Simulation summary

Crystal  System  Functional  Remark  Result
Be–Pt pair (neutral atoms, isolated)  lowest-lying state found, rV(r)/(Z_1Z_2) in atomic units  scalar-relativistic r²SCAN  not checked against measurements; lacks spin-orbit coupling, which matters here  screening function at an interatomic distance of 1.3 Å 0.00137; screening function at an interatomic distance of 1.4 Å 0.000314; screening function at an interatomic distance of 1.5 Å -0.000436; screening function at an interatomic distance of 1.6 Å -0.000952
Kr–Zr pair (neutral atoms, isolated)  lowest-lying state found, rV(r)/(Z_1Z_2) in atomic units  scalar-relativistic r²SCAN  not checked against measurements; r2SCAN's free Zr atom has a configuration that isn't the lowest in CCSD(T)  screening function at an interatomic distance of 1.6 Å 0.00160; screening function at an interatomic distance of 1.8 Å 0.000872; screening function at an interatomic distance of 2 Å 0.000460; screening function at an interatomic distance of 2.2 Å 0.000234; screening function at an interatomic distance of 2.4 Å 0.000107; screening function at an interatomic distance of 2.6 Å 4.41e-05
H–Ti pair (neutral atoms, isolated)  lowest-lying state found, rV(r)/(Z_1Z_2) in atomic units  scalar-relativistic r²SCAN  not checked against measurements  screening function at an interatomic distance of 0.05 Å 0.710; screening function at an interatomic distance of 0.07 Å 0.634; screening function at an interatomic distance of 0.1 Å 0.540; screening function at an interatomic distance of 0.125 Å 0.479; screening function at an interatomic distance of 0.15 Å 0.429; screening function at an interatomic distance of 0.2 Å 0.354
N–Pd pair (neutral atoms, isolated)  lowest-lying state found, rV(r)/(Z_1Z_2) in atomic units  scalar-relativistic r²SCAN  not checked against measurements  screening function at an interatomic distance of 0.15 Å 0.341; screening function at an interatomic distance of 0.2 Å 0.267; screening function at an interatomic distance of 0.25 Å 0.209; screening function at an interatomic distance of 0.3 Å 0.163; screening function at an interatomic distance of 0.35 Å 0.130; screening function at an interatomic distance of 0.4 Å 0.105
an isolated pair of neutral Ga and Br atoms  lowest electronic state found, the interaction energy over the bare nuclei's repulsion  scalar-relativistic r²SCAN  not checked against measurements  screening function at an interatomic distance of 2 Å -0.000438
Xe–Ir pair (neutral atoms, isolated)  lowest-lying state found, rV(r)/(Z_1Z_2) in atomic units  scalar-relativistic r²SCAN  not checked against measurements  screening function at an interatomic distance of 0.9 Å 0.00794; screening function at an interatomic distance of 1 Å 0.00560; screening function at an interatomic distance of 1.1 Å 0.00394
Ba–Tl pair (neutral atoms, isolated)  lowest-lying state found, rV(r)/(Z_1Z_2) in atomic units  scalar-relativistic r²SCAN  not checked against measurements; lacks spin-orbit coupling, which matters here  screening function at an interatomic distance of 1.2 Å 0.00296; screening function at an interatomic distance of 1.3 Å 0.00216; screening function at an interatomic distance of 1.4 Å 0.00160; screening function at an interatomic distance of 1.5 Å 0.00119; screening function at an interatomic distance of 1.6 Å 0.000887; screening function at an interatomic distance of 1.8 Å 0.000493
V–Ge pair (neutral atoms, isolated)  lowest-lying state found, rV(r)/(Z_1Z_2) in atomic units  scalar-relativistic r²SCAN  not checked against measurements  screening function at an interatomic distance of 0.6 Å 0.0378; screening function at an interatomic distance of 0.7 Å 0.0262; screening function at an interatomic distance of 0.8 Å 0.0188
Rb–Mo pair (neutral atoms, isolated)  lowest-lying state found, rV(r)/(Z_1Z_2) in atomic units  scalar-relativistic r²SCAN  not checked against measurements  screening function at an interatomic distance of 0.8 Å 0.0172; screening function at an interatomic distance of 0.9 Å 0.0124; screening function at an interatomic distance of 1 Å 0.00893; screening function at an interatomic distance of 1.1 Å 0.00642; screening function at an interatomic distance of 1.2 Å 0.00463; screening function at an interatomic distance of 1.3 Å 0.00334
an isolated pair of neutral Ar and Rh atoms  lowest electronic state found, the interaction energy over the bare nuclei's repulsion  scalar-relativistic r²SCAN  not checked against measurements  screening function at an interatomic distance of 0.6 Å 0.0432; screening function at an interatomic distance of 0.7 Å 0.0304; screening function at an interatomic distance of 0.8 Å 0.0207; screening function at an interatomic distance of 0.9 Å 0.0140; screening function at an interatomic distance of 1 Å 0.00960; screening function at an interatomic distance of 1.1 Å 0.00675
an isolated pair of neutral Br and Mo atoms  lowest electronic state found, the interaction energy over the bare nuclei's repulsion  scalar-relativistic r²SCAN  not checked against measurements  screening function at an interatomic distance of 0.3 Å 0.131; screening function at an interatomic distance of 0.35 Å 0.102; screening function at an interatomic distance of 0.4 Å 0.0810; screening function at an interatomic distance of 0.45 Å 0.0664; screening function at an interatomic distance of 0.5 Å 0.0530; screening function at an interatomic distance of 0.6 Å 0.0341
Ru–Hg pair (neutral atoms, isolated)  lowest-lying state found, rV(r)/(Z_1Z_2) in atomic units  scalar-relativistic r²SCAN  not checked against measurements  screening function at an interatomic distance of 2.6 Å -1.99e-05
Zr–Cd pair (neutral atoms, isolated)  lowest-lying state found, rV(r)/(Z_1Z_2) in atomic units  scalar-relativistic r²SCAN  not checked against measurements; r2SCAN's free Zr atom has a configuration that isn't the lowest in CCSD(T)  screening function at an interatomic distance of 1.1 Å 0.00552; screening function at an interatomic distance of 1.2 Å 0.00399; screening function at an interatomic distance of 1.3 Å 0.00290; screening function at an interatomic distance of 1.4 Å 0.00213; screening function at an interatomic distance of 1.5 Å 0.00157; screening function at an interatomic distance of 1.6 Å 0.00115
B–W pair (neutral atoms, isolated)  lowest-lying state found, rV(r)/(Z_1Z_2) in atomic units  scalar-relativistic r²SCAN  not checked against measurements; lacks spin-orbit coupling, which matters here  screening function at an interatomic distance of 1.3 Å 0.00164; screening function at an interatomic distance of 1.4 Å 0.000675; screening function at an interatomic distance of 1.5 Å -2.63e-07; screening function at an interatomic distance of 1.6 Å -0.000464; screening function at an interatomic distance of 1.8 Å -0.000938
an isolated pair of neutral Co and Cd atoms  lowest electronic state found, the interaction energy over the bare nuclei's repulsion  scalar-relativistic r²SCAN  not checked against measurements  screening function at an interatomic distance of 0.7 Å 0.0223; screening function at an interatomic distance of 0.8 Å 0.0152; screening function at an interatomic distance of 0.9 Å 0.0108
Kr–Ru pair (neutral atoms, isolated)  lowest-lying state found, rV(r)/(Z_1Z_2) in atomic units  scalar-relativistic r²SCAN  not checked against measurements  screening function at an interatomic distance of 1.4 Å 0.00203; screening function at an interatomic distance of 1.5 Å 0.00144; screening function at an interatomic distance of 1.6 Å 0.00102; screening function at an interatomic distance of 1.8 Å 0.000489; screening function at an interatomic distance of 2 Å 0.000237; screening function at an interatomic distance of 2.2 Å 0.000133
Zn–Sb pair (neutral atoms, isolated)  lowest-lying state found, rV(r)/(Z_1Z_2) in atomic units  scalar-relativistic r²SCAN  not checked against measurements  screening function at an interatomic distance of 0.3 Å 0.128; screening function at an interatomic distance of 0.35 Å 0.0999; screening function at an interatomic distance of 0.4 Å 0.0803; screening function at an interatomic distance of 0.45 Å 0.0644; screening function at an interatomic distance of 0.5 Å 0.0509; screening function at an interatomic distance of 0.6 Å 0.0331
Ba–Ta pair (neutral atoms, isolated)  lowest-lying state found, rV(r)/(Z_1Z_2) in atomic units  scalar-relativistic r²SCAN  not checked against measurements; lacks spin-orbit coupling, which matters here  screening function at an interatomic distance of 2 Å 0.000103; screening function at an interatomic distance of 2.2 Å 1.73e-06; screening function at an interatomic distance of 2.4 Å -4.84e-05; screening function at an interatomic distance of 2.6 Å -7.51e-05
He–Ba pair (neutral atoms, isolated)  lowest-lying state found, rV(r)/(Z_1Z_2) in atomic units  scalar-relativistic r²SCAN  not checked against measurements  screening function at an interatomic distance of 2.4 Å 0.000677; screening function at an interatomic distance of 2.6 Å 0.000538; screening function at an interatomic distance of 2.8 Å 0.000460; screening function at an interatomic distance of 3 Å 0.000405; screening function at an interatomic distance of 3.25 Å 0.000339; screening function at an interatomic distance of 3.5 Å 0.000270
Al–Fe pair (neutral atoms, isolated)  lowest-lying state found, rV(r)/(Z_1Z_2) in atomic units  scalar-relativistic r²SCAN  not checked against measurements  screening function at an interatomic distance of 1 Å 0.0114; screening function at an interatomic distance of 1.1 Å 0.00787; screening function at an interatomic distance of 1.2 Å 0.00538; screening function at an interatomic distance of 1.3 Å 0.00367; screening function at an interatomic distance of 1.4 Å 0.00248; screening function at an interatomic distance of 1.5 Å 0.00160
S–Lu pair (neutral atoms, isolated)  lowest-lying state found, rV(r)/(Z_1Z_2) in atomic units  scalar-relativistic r²SCAN  not checked against measurements  screening function at an interatomic distance of 0.25 Å 0.161; screening function at an interatomic distance of 0.3 Å 0.123; screening function at an interatomic distance of 0.35 Å 0.0957; screening function at an interatomic distance of 0.4 Å 0.0758; screening function at an interatomic distance of 0.45 Å 0.0605; screening function at an interatomic distance of 0.5 Å 0.0483
He–Ta pair (neutral atoms, isolated)  lowest-lying state found, rV(r)/(Z_1Z_2) in atomic units  scalar-relativistic r²SCAN  not checked against measurements; lacks spin-orbit coupling, which matters here  screening function at an interatomic distance of 0.6 Å 0.0400; screening function at an interatomic distance of 0.7 Å 0.0279; screening function at an interatomic distance of 0.8 Å 0.0198; screening function at an interatomic distance of 0.9 Å 0.0141; screening function at an interatomic distance of 1 Å 0.0100; screening function at an interatomic distance of 1.1 Å 0.00696
Na–Sn pair (neutral atoms, isolated)  lowest-lying state found, rV(r)/(Z_1Z_2) in atomic units  scalar-relativistic r²SCAN  not checked against measurements; the basis may hold a barely bound electron too tightly  screening function at an interatomic distance of 0.2 Å 0.251
an isolated pair of neutral Mn and Ag atoms  lowest electronic state found, the interaction energy over the bare nuclei's repulsion  scalar-relativistic r²SCAN  not checked against measurements  screening function at an interatomic distance of 0.25 Å 0.176; screening function at an interatomic distance of 0.3 Å 0.135; screening function at an interatomic distance of 0.35 Å 0.106; screening function at an interatomic distance of 0.4 Å 0.0844; screening function at an interatomic distance of 0.45 Å 0.0681; screening function at an interatomic distance of 0.5 Å 0.0559